Calculated properties

Formula & Method & Result \\
\hline
gas-phase oxidative addition WCp2 + H2O → WHCp2(OH) & ωB97X-D3(BJ) & W Hirshfeld charge (first reactant) 0.20 e; length of the reacting O–H bond in the second reactant 0.96 Å; Mayer bond order (MBO) of the reactive O–H bond in the second reactant 1.00; O Hirshfeld charge (reactant 2) -0.33 e \\
bimolecular gas-phase addition step SiH2Cl2 + WOF4 → W(SiH2ClO)ClF4 & ωB97X-D3(BJ) & W Hirshfeld charge (first reactant) 1.01 e; length of the reacting Si–Cl bond in the second reactant 2.04 Å; Mayer bond order (MBO) of the reactive Si–Cl bond in the second reactant 1.18; Si Hirshfeld charge (reactant 2) 0.35 e \\
the gas-phase addition WO2Cl2 + CH4 → W(CH3O)(OH)Cl2 & ωB97X-D3(BJ) & W Hirshfeld charge (first reactant) 0.78 e; length of the reacting H–C bond in the second reactant 1.10 Å; Mayer bond order (MBO) of the reactive H–C bond in the second reactant 1.00 \\